DFT results

monoclinic In4(P2S6)3 (space group #14) by r²SCAN => bandgap (r2SCAN, SOC not included) 1.95 eV
Ba5Ag2N (space group Fmmm) by r2SCAN+rVV10 => average Bader charge of Ba 0.86 e, average Bader charge of Ag -1.23 e, average Bader charge of N -1.84 e
CaY5Ag6 (space group Cmmm) by r²SCAN => reflectance at 450 nm 37 %, reflectance at 550 nm 34 %, reflectance at 633 nm 55 %, reflectance at 650 nm 59 %
monoclinic Tl3Bi2SbTe6 (space group #12) by r2SCAN+rVV10 => m_e* (DOS) 0.14 mₑ, effective DOS N_c (T = 300 K) 1.2e+18 cm^-3, energy separation to the next conduction band 0.52 eV, effective mass (holes) 0.14 mₑ, m_h* (DOS) 0.14 mₑ, effective density of states in the valence band at room temperature 1.3e+18 cm^-3
Ra2AgO3 (space group Immm) by r²SCAN => 4d-projected electron count per Ag site in the occupied bands 9.5, Ag 4d-band center vs. E_F (occupied states) -4.69 eV, 2p-projected electron count per O site in the occupied bands 5.3, O 2p-band center vs. E_F (occupied states) -2.57 eV
tetragonal Mn6CoNi (space group #123) by r²SCAN => colour parameter L* 83, CIE a* -2, CIELAB b* 6, colour coordinate C* (CIELAB) 6
orthorhombic K3RuH7 (space group #42) by r2SCAN shifted to the HSE06 gap => a-axis refractive index at 589 nm 1.81, index of refraction for b-polarized light (589 nm) 1.83, n_c(589 nm) 1.80
Hf2TiPd2Cu2As4 (space group Pm) by r²SCAN => largest sphere-integrated spin magnetic moment 0.41 μ_B